Within PBEsol, LaNiCu2 in P-1 is found to have a density of states within about 0.2 eV of the Fermi energy of 0.569 states/eV per atom. Sb substituting for V in 1T-VS2 in P-3m1 (1 in 9) was studied in PBEsol+DMFT, where its maximum long-time d-shell magnetic moment in the paramagnetic phase equals 0.593 μB and its largest unscreened (instantaneous) d-shell local moment equals 1.912 μB. Within r²SCAN, the (10-10) surface of Sc2InN in P63/mmc (11.2 Å film) is found to have a surface energy σ of 1.75 J m⁻². AcIO2Sr in No. 107 was studied in SevenNet-l3i5 (machine-learned potential), where its G_VRH equals 13.09 GPa, its modulus of elasticity (Hill average) equals 35.51 GPa, its elastic constant C11 equals 97.65 GPa, its elastic constant C12 equals 31.05 GPa, its elastic constant C13 equals 19.90 GPa and its elastic constant C33 equals 53.92 GPa. The (100) face of lithium ozonide in No. 44 (4.1 Å film) was studied in HSE06, where its work function Φ equals 5.82 eV. K10PdPtAg2O4 in I4/mmm was studied in HSE06, where its computed band gap equals 0.71 eV. Within r²SCAN, the (100) surface of YPd7Si2 in I4/mmm (6.0 Å film) is found to have a surface energy σ of 1.57 J m⁻². The (101) face of Al5CoPd4 in No. 123 (8.7 Å film) was studied in HSE06, where its density of states within about 0.2 eV of the Fermi energy equals 0.338 states/eV per atom, its spin polarization P close to the Fermi level equals -6.08 % and its maximum spin magnetic moment on a single atom equals 1.417 μB. An Au_Pt center (site 2 of 2) in Al9Cu4Pt2 in No. 146 (1 in 4) was studied in PBEsol, where its density of states within about 0.4 eV of the Fermi energy equals 0.246 states/eV per atom. A neutral Ir-on-Rh antisite in Ti2Ir3Rh3 in P-6m2 (24-atom cell) was studied in r2SCAN+rVV10, where its density of states within about 0.4 eV of the Fermi energy equals 0.745 states/eV per atom. A (110) film of HfPtPb (about 11 Å thick, with Sn for the outermost Pb) was studied in r²SCAN, where its computed band gap equals 0.00 eV. Within PBEsol, a Sn_Si center in CoFe4IrSi2 in No. 115 (1 in 8) is found to have a M_tot per cell of 38.43 μB and a maximum spin magnetic moment on a single atom of 2.728 μB. Within r2SCAN+SOC, the (010) face of AgAu3Sr2 in No. 8 (4.7 Å film) is found to have a computed band gap of 0.00 eV. The (010) surface of Ca2Pt2Cd in Immm (11.6 Å film) was studied in PBEsol, where its density of states within about 0.2 eV of the Fermi energy equals 0.371 states/eV per atom. Hf2Zr5C3N4 in Cm was studied in HISS, where its density of states within about 0.4 eV of the Fermi energy equals 0.173 states/eV per atom. Within r²SCAN, a S_O center (site 1 of 4) in CaGa4O7 in No. 15 (1 in 14) is found to have a substitution energy E_sub of 3.08 eV.